DFT results

RPBE ΔSCF on r²SCAN+rVV10 geometries gives a C atom (in CH3O; bonded to 3 H and O) of reacted MeOH (split into CH3O (on Ta) and H (on Ta)) on bare θ-TaN(0001), ending in Ta (surface coverage 1.12 nm⁻²) (remark: its lab check passed, but had no case like this; the surface is metastable, as it has a lower form; other products may be lower) a BE(C 1s) relative to the Fermi edge with single-line experimental calibration of 286.42 eV.
HSE06 ΔSCF on r²SCAN+rVV10 geometries gives a C atom (in C10H10O3Y; bonded to H, 2 C and Y; C-C 1.40 Å, C-Y 2.64 Å) of the adsorbed product of the step O-Y(C5H5)2* + O3 → O-Y(C5H5)(C5H5O3)* (earlier: YCp3 binds at O-H and loses Cp as CpH) on silanol-terminated SiO₂ (α-cristobalite, (101) face) with 4.9 single ≡Si–OH sites per nm² (surface coverage 0.61 nm⁻²) (remark: its lab check passed, but had no case like this; the product may have lower forms) a C 1s BE (vs. E_vac of the adsorbate-free surface, one-point calibration to experiment) of 290.51 eV.
r²SCAN ΔSCF on r²SCAN+rVV10 geometries predicts that a C atom (bonded to 2 H, N and C) of intact adsorbed HNEtMe on bare Ru(0001) (coverage 0.99 per nm²) (remark: its lab check passed, but had no case like this) has a BE(C 1s) relative to the Fermi edge with single-line experimental calibration of 285.76 eV.
HSE06 ΔSCF on r²SCAN+rVV10 geometries predicts that a C atom (bonded to 3 H and Si; one of 3 alike) of intact adsorbed SiHMe3 on amorphous Al2O3 with 7.2 F per nm² (coverage 0.90 per nm²) (remark: its lab check passed, but had no case like this; one small patch, and a learned potential made the glass; the surface is metastable, as it has a lower form) has a C 1s BE (vs. E_vac of the adsorbate-free surface, one-point calibration to experiment) of 290.36 eV.
r²SCAN ΔSCF on r²SCAN+rVV10 geometries predicts that a C atom (bonded to 3 H and Al; C-Al 1.95 Å) of intact adsorbed AlMe2Cl on bare anatase TiO2(101) (coverage 0.86 per nm²) (remark: its lab check passed, but had no case like this) has a C 1s BE (vs. E_vac of the adsorbate-free surface, one-point calibration to experiment) of 288.27 eV.
PBEsol ΔSCF on r²SCAN+rVV10 geometries gives a C atom (in C4H13N2Si; bonded to 3 H and N; one of 4 alike) of the adsorbed product of the step SiH(NMe2)3 → SiH(NMe2)2* + NMe2* on pristine (-111) facet of m-HfO₂ (surface coverage 0.76 nm⁻²) (remark: its lab check passed, but had no case like this; the product may have lower forms) a C 1s BE (vs. E_vac of the adsorbate-free surface, one-point calibration to experiment) of 291.43 eV.
r²SCAN ΔSCF on r²SCAN+rVV10 geometries predicts that a C atom (in C2H6N; bonded to 3 H and N; one of 2 alike) of the adsorbed product of the step SiMe3(NMe2) → SiMe3* + NMe2* on W(110), with half a layer of O in threefold hollows (2×1) (coverage 0.88 per nm²) (remark: its lab check passed, but had no case like this; the product may have lower forms) has a BE(C 1s) relative to the Fermi edge with single-line experimental calibration of 285.18 eV.
HSE06 ΔSCF on r²SCAN+rVV10 geometries gives a C atom (bonded to 3 H and C; 1.8 Å above the adsorbate-free surface's top heavy atom; one of 2 alike) of intact adsorbed GaEt3 on β-Si₃N₄(0001) (6.0 OH/nm², 6.0 NH/nm²) (surface coverage 0.67 nm⁻²) (remark: its lab check passed, but had no case like this; the surface is metastable, as it has a lower form) a C 1s BE (vs. E_vac of the adsorbate-free surface, one-point calibration to experiment) of 289.54 eV.